Simulation summary

| Compound | Symmetry | Theory | Result |
|---|---|---|---|
| Rb2VIBr5 | No. 44 | r2SCAN+U+rVV10 | electrons per atom (filled shells, Rb 4p) 6.0; band centre from the valence band top (filled shells, Rb 4p) -9.84 eV; electrons per atom (filled shells, V 3d) 3.4; band centre from the valence band top (filled shells, V 3d) -2.68 eV; electrons per atom (filled shells, I 5p) 5.4; band centre from the valence band top (filled shells, I 5p) -1.29 eV |
| La2Rh4PtSn3 | No. 115 | r²SCAN | electrons per atom (filled shells, La 5d) 2.0; band centre from the Fermi level (filled shells, La 5d) -2.49 eV; electrons per atom (filled shells, La 4f) 0.2; band centre from the Fermi level (filled shells, La 4f) -1.74 eV; electrons per atom (filled shells, Rh 4d) 8.4; band centre from the Fermi level (filled shells, Rh 4d) -2.33 eV |
| MnCrS4 | C2/m | r2SCAN+rVV10 | electrons per atom (filled shells, Mn 3d) 5.3; band centre from the Fermi level (filled shells, Mn 3d) -3.45 eV; electrons per atom (filled shells, Cr 3d) 4.8; band centre from the Fermi level (filled shells, Cr 3d) -2.30 eV; electrons per atom (filled shells, S 3p) 4.5; band centre from the Fermi level (filled shells, S 3p) -3.06 eV |
| Rb2SrPu2O7 | No. 39 | r2SCAN+U | electrons per atom (filled shells, O 2p) 4.8; band centre from the valence band top (filled shells, O 2p) -2.26 eV |
| MnBr2·2H2O | No. 12 | r2SCAN+U+rVV10 | electrons per atom (filled shells, Mn 3d) 5.2; band centre from the valence band top (filled shells, Mn 3d) -2.64 eV; electrons per atom (filled shells, O 2p) 5.1; band centre from the valence band top (filled shells, O 2p) -5.27 eV; electrons per atom (filled shells, H 1s) 0.4; band centre from the valence band top (filled shells, H 1s) -8.00 eV |
| ZrMo2O8 | P-3m1 | r2SCAN+rVV10 | electrons per atom (filled shells, Zr 4d) 1.6; band centre from the valence band top (filled shells, Zr 4d) -3.04 eV; electrons per atom (filled shells, Mo 4d) 3.4; band centre from the valence band top (filled shells, Mo 4d) -3.52 eV; electrons per atom (filled shells, O 2p) 4.7; band centre from the valence band top (filled shells, O 2p) -1.83 eV |
| Sr2Ag4SnSb3 | No. 115 | r2SCAN+rVV10 | electrons per atom (filled shells, Sb 5s) 1.7; band centre from the Fermi level (filled shells, Sb 5s) -9.49 eV; electrons per atom (filled shells, Sb 5p) 4.2; band centre from the Fermi level (filled shells, Sb 5p) -2.75 eV |
| C22H28I4N4O2PtS2 | No. 2 | r2SCAN+rVV10 | electrons per atom (filled shells, N 2p) 3.4; band centre from the valence band top (filled shells, N 2p) -6.37 eV; electrons per atom (filled shells, H 1s) 0.7; band centre from the valence band top (filled shells, H 1s) -5.85 eV; electrons per atom (filled shells, Pt 5d) 8.8; band centre from the valence band top (filled shells, Pt 5d) -2.27 eV |
| Tb3Ni6Ga2 | No. 229 | r²SCAN | electrons per atom (filled shells, Ga 4p) 2.5; band centre from the Fermi level (filled shells, Ga 4p) -3.28 eV |
| C18H12Br2N2Pd | No. 2 | r2SCAN+rVV10 | electrons per atom (filled shells, C 2p) 2.8; band centre from the valence band top (filled shells, C 2p) -5.10 eV; electrons per atom (filled shells, Br 4p) 5.5; band centre from the valence band top (filled shells, Br 4p) -1.22 eV |
| Ce3Pt4 | No. 148 | r²SCAN | electrons per atom (filled shells, Ce 5d) 2.1; band centre from the Fermi level (filled shells, Ce 5d) -3.14 eV; electrons per atom (filled shells, Ce 4f) 1.2; band centre from the Fermi level (filled shells, Ce 4f) -0.54 eV; electrons per atom (filled shells, Pt 5d) 8.9; band centre from the Fermi level (filled shells, Pt 5d) -3.34 eV |
| Co5Pt | No. 38 | r²SCAN | electrons per atom (filled shells, Co 3d) 7.7; band centre from the Fermi level (filled shells, Co 3d) -2.72 eV; electrons per atom (filled shells, Pt 5d) 9.0; band centre from the Fermi level (filled shells, Pt 5d) -4.32 eV |
| BaScPt2Zn | I-4m2 | r²SCAN | electrons per atom (filled shells, Zn 3d) 10; band centre from the Fermi level (filled shells, Zn 3d) -7.33 eV |
| NiAuBi2 | No. 164 | r²SCAN | electrons per atom (filled shells, Bi 6p) 3.3; band centre from the Fermi level (filled shells, Bi 6p) -3.35 eV |
| Hf4C2TeSe | P-6m2 | r²SCAN | electrons per atom (filled shells, Te 5p) 4.3; band centre from the Fermi level (filled shells, Te 5p) -4.55 eV; electrons per atom (filled shells, Se 4p) 4.5; band centre from the Fermi level (filled shells, Se 4p) -5.09 eV |
| ZrNb2 | No. 139 | r²SCAN | electrons per atom (filled shells, Zr 4d) 3.0; band centre from the Fermi level (filled shells, Zr 4d) -1.48 eV; electrons per atom (filled shells, Nb 4d) 4.3; band centre from the Fermi level (filled shells, Nb 4d) -1.55 eV |
| MgTiCu2 | No. 123 | r²SCAN | electrons per atom (filled shells, Ti 3d) 3.1; band centre from the Fermi level (filled shells, Ti 3d) -1.83 eV; electrons per atom (filled shells, Cu 3d) 9.7; band centre from the Fermi level (filled shells, Cu 3d) -3.43 eV |
| RbBaAsS4 | P21/m | r2SCAN+rVV10 | electrons per atom (filled shells, As 4p) 2.8; electrons per atom (filled shells, S 3p) 4.8; band centre from the valence band top (filled shells, S 3p) -1.66 eV |
| LiBi(CO3)2 | No. 148 | r²SCAN | electrons per atom (filled shells, O 2p) 4.8; band centre from the valence band top (filled shells, O 2p) -3.51 eV |
| LaMg2PtGe | No. 107 | r²SCAN | electrons per atom (filled shells, Ge 4s) 1.5; band centre from the Fermi level (filled shells, Ge 4s) -8.40 eV; electrons per atom (filled shells, Ge 4p) 3.6; band centre from the Fermi level (filled shells, Ge 4p) -2.15 eV |
| Hf3ZrPt12 | No. 123 | r²SCAN | electrons per atom (filled shells, Hf 5d) 2.9; band centre from the Fermi level (filled shells, Hf 5d) -4.77 eV; electrons per atom (filled shells, Zr 4d) 2.9; band centre from the Fermi level (filled shells, Zr 4d) -4.65 eV; electrons per atom (filled shells, Pt 5d) 8.9; band centre from the Fermi level (filled shells, Pt 5d) -4.47 eV |
| K4MgPu3O12 | No. 229 | r2SCAN+U | electrons per atom (filled shells, K 3p) 6.0; band centre from the valence band top (filled shells, K 3p) -12.31 eV; electrons per atom (filled shells, Pu 6d) 1.6; band centre from the valence band top (filled shells, Pu 6d) -3.76 eV; electrons per atom (filled shells, Pu 5f) 4.7; band centre from the valence band top (filled shells, Pu 5f) -2.22 eV |
| Y2AlSi2 | No. 71 | r²SCAN | electrons per atom (filled shells, Y 4d) 2.2; band centre from the Fermi level (filled shells, Y 4d) -1.99 eV; electrons per atom (filled shells, Al 3p) 2.2; band centre from the Fermi level (filled shells, Al 3p) -3.32 eV; electrons per atom (filled shells, Si 3p) 3.0; band centre from the Fermi level (filled shells, Si 3p) -2.96 eV |
| V(C4O4)F·2H2O | No. 14 | r2SCAN+U+rVV10 | electrons per atom (filled shells, O 2p) 4.8; band centre from the valence band top (filled shells, O 2p) -5.04 eV; electrons per atom (filled shells, F 2p) 5.6; band centre from the valence band top (filled shells, F 2p) -5.45 eV |
| HfTiSb | No. 129 | r²SCAN | electrons per atom (filled shells, Sb 5p) 3.7; band centre from the Fermi level (filled shells, Sb 5p) -4.17 eV |
| C20H26CdN4O12S2 | P-1 | r2SCAN+rVV10 | electrons per atom (filled shells, C 2p) 2.8; band centre from the valence band top (filled shells, C 2p) -4.71 eV; electrons per atom (filled shells, O 2p) 5.0; band centre from the valence band top (filled shells, O 2p) -2.76 eV; electrons per atom (filled shells, S 3p) 1.2; band centre from the valence band top (filled shells, S 3p) -5.66 eV |
| Cu6TiTaS8 | No. 115 | r²SCAN | electrons per atom (filled shells, Cu 3d) 9.6; band centre from the Fermi level (filled shells, Cu 3d) -2.01 eV; electrons per atom (filled shells, Ti 3d) 3.0; band centre from the Fermi level (filled shells, Ti 3d) -2.42 eV; electrons per atom (filled shells, Ta 5d) 4.0; electrons per atom (filled shells, S 3p) 4.7 |
| InTi3Se6 | No. 164 | r2SCAN+rVV10 | electrons per atom (filled shells, In 5s) 1.6; band centre from the Fermi level (filled shells, In 5s) -4.13 eV; electrons per atom (filled shells, In 5p) 1.2; electrons per atom (filled shells, Ti 3d) 2.7; band centre from the Fermi level (filled shells, Ti 3d) -3.08 eV; electrons per atom (filled shells, Se 4p) 4.5 |
| NaBaY(BO3)2 | No. 148 | r²SCAN | electrons per atom (filled shells, Ba 5p) 5.9; band centre from the valence band top (filled shells, Ba 5p) -10.69 eV; electrons per atom (filled shells, Y 4d) 1.2; band centre from the valence band top (filled shells, Y 4d) -3.18 eV; electrons per atom (filled shells, B 2p) 1.1; band centre from the valence band top (filled shells, B 2p) -4.09 eV |
| Zr5CuGe3 | P63/mcm | r²SCAN | electrons per atom (filled shells, Zr 4d) 3.1; band centre from the Fermi level (filled shells, Zr 4d) -1.89 eV; electrons per atom (filled shells, Cu 3d) 9.6; band centre from the Fermi level (filled shells, Cu 3d) -3.47 eV; electrons per atom (filled shells, Ge 4s) 1.3; band centre from the Fermi level (filled shells, Ge 4s) -8.80 eV |
| K3Y2US6 | No. 12 | r2SCAN+rVV10 | electrons per atom (filled shells, K 3p) 6.0; band centre from the valence band top (filled shells, K 3p) -15.13 eV; electrons per atom (filled shells, Y 4d) 1.7; electrons per atom (filled shells, U 6d) 2.0; electrons per atom (filled shells, U 5f) 3.2; band centre from the valence band top (filled shells, U 5f) -0.24 eV |
| NbCoRhIn | No. 216 | r²SCAN | electrons per atom (filled shells, In 5s) 1.1; band centre from the Fermi level (filled shells, In 5s) -7.01 eV; electrons per atom (filled shells, In 5p) 2.5; band centre from the Fermi level (filled shells, In 5p) -3.46 eV |